When wurtzite-derived N<sub>2</sub>SiZn is calculated with r2SCAN, the LTC in the direction of easiest heat flow at 300 K from the phonon Boltzmann equation at the r2SCAN level is 60.26 W m-1 K-1.

When BeCd<sub>4</sub>Te<sub>5</sub> (#82) is calculated with r²SCAN+rVV10, the LTC in the direction of easiest heat flow at 300 K from the phonon Boltzmann equation at the r2SCAN level is 3.80 W m-1 K-1.

We ran r2SCAN on Al<sub>2</sub>Se<sub>3</sub> (#9) and found that its LTC in the direction of easiest heat flow at 300 K from the phonon Boltzmann equation at the r2SCAN level is 7.04 W m-1 K-1.

We ran r2SCAN on Cd<sub>2</sub>IP (#122) and found that its LTC in the direction of easiest heat flow at 300 K from the phonon Boltzmann equation at the r2SCAN level is 0.75 W m-1 K-1.